DFT results

HSE06 run on monoclinic Ba2SiOSe3 (P21/m) finished: mean distance between the O site and its first-shell neighbors = 1.593 Å